First-principles data

Experiment gives SnTe (NaCl type, Fm-3m) a band gap of 0.18 eV (300 K). With hybrid DFT (HSE06), we obtain for orthorhombic SnTe (tin telluride) (space group Pnma) a calculated band gap of 0.47 eV.
Calculations on orthorhombic Ce3Rh2Ge2 (cerium rhodium germanide) (space group Pbcm) with DFT (r2SCAN) yield a calculated band gap of 0.00 eV.
Calculations on tetragonal intermetallic Ca2MgAg3Al4 (space group P-4m2) with DFT (r2SCAN) yield a calculated band gap of 0.00 eV.
With hybrid DFT (HSE06), we obtain for monoclinic MgNb2V2O8 (magnesium niobium vanadium oxide) (space group C2) a calculated band gap of 2.16 eV.